Formula, Space group, System, Method, Remark, Result
Li5AlS4, P21/m, "neutral Al interstitial, 40-atom cell, from the pure elements", r2SCAN+rVV10, -, defect formation enthalpy ΔHf 4.95 eV
AuIn8, I4/mmm, "(101) surface, 8.2 Å film", DFT-LDA, doubtful, mean density of states in a window of roughly ±0.2 eV centred on EF 0.390 states/eV per atom